DFT results

isolated slab with 6 metal-atom layers built from bulk antipolar Pbca HfO₂ in the (010) orientation, both surfaces with 2 × (2 F in place of one O) per 50 Å² cell each, indexed to a 10.0 Å × 5.2 Å × 5.0 Å cell / r²SCAN+rVV10 (remark: not checked against measurements) / surface energy γ (mean of both faces, relative to the crystal and free HF and H2O at 0 K): 0.16 J/m² / E_rel w.r.t. bulk monoclinic P21/c, HF(g) and H₂O(g) at 0 K: 66.4 meV per cation / polymorph energy of the bulk from which the slab was cut, measured from the monoclinic (P21/c) bulk: 24.0 meV per cation / magnitude of the vacuum potential step across the slab: 0.00 eV